Simulation summary

When the sodium silver cobalt oxide NaAgCoO2 (C2/m) is calculated with PBE+U, the largest on-site spin moment is 2.600 μB.